[r2SCAN+rVV10] γ-titanium monoaluminide: bulk modulus B = 117 GPa [measured: TiAl (γ, P4/mmm): bulk modulus 110 GPa (298 K)]